Simulation summary

formula & symmetry & method & result \\
\hline
FeCo5 & P-62m & r2SCAN & mean Bader basin volume (Fe) 10.5 Å³; mean Bader basin volume (Co) 10.9 Å³ \\
C5H6BiCl4N & Cc & r²SCAN+rVV10 & elastic constant (C46) 0.3 GPa \\
SiS2 & C2 & HSE06 & theoretical band gap 3.71 eV \\
C9H10Br2O & P-1 & r²SCAN+rVV10 & electron mass (at 20° from b) 0.86 m_e; electron mass (at 19° from the normal to the bc plane) 1.9 m_e; electron mass (at 17° from c) 3.0 m_e \\